First-principles data

tetragonal RbCdCl₂Br [P4/mmm, no. 123] by r2SCAN -> K0 34 GPa
orthorhombic C₂Cl₄N₃P [Cmcm, no. 63], at 1 GPa by HSE06+D3 -> average volume per atom 18.8 Å³ per atom
TiTa3C2 [C2/m] by SCAN -> near-Fermi-level density of states (DOS, window half-width ≈ 0.4 eV) 0.518 states/eV per atom
monoclinic AlB₂N₃ [C2/m, no. 12], at 0.5 GPa by r2SCAN+rVV10 (remark: doubtful) -> hole effective mass (harmonic mean over directions) 1.025 m_e
trigonal GaAlAs₂ [P3m1, no. 156] by LDA -> calculated lowest direct bandgap 0.719 eV
p-chloranil (C₆Cl₄O₂), -1.5% biaxial strain in the (001) plane by HSE06+D3 -> calculated bandgap 2.54 eV
Ni5CuIn9 [P31m] by HSE12s -> calculated bandgap 0.00 eV
rhombohedral Cd₃Hg₅Se₄Te₄ [R3m, no. 160] by r2SCAN -> average volume per atom 32.4 Å³ per atom